Calculated properties

Calculations on a Zn atom (neighbours O at 1.92 and 1.94 Å; H at 1.53 Å; nearest metal Zn at 2.87 Å; 1.53 Å from the defect) at an O vacancy holding one H (charge -1; as H on metal; the missing O was bonded to 2 In and 1 Zn; nearest metals In at 1.4 Å, In at 2.4 Å, Zn at 2.6 Å, Ga at 3.1 Å and In at 3.7 Å) in low-density amorphous structure of InGaZnO₄ at 4.75 grams per cubic centimetre with LAK ΔSCF on r2SCAN geometries (remark: not checked against measurements; a learned potential made the glass; metals trap two of the electrons, and in HSE06 such forms are almost never as stable as charge +1; without the cell's charged background, about 0.2 eV higher per unit of positive charge) yield a Zn 2p core-level binding energy shift relative to the Zn average in the defect-free film of -0.80 eV.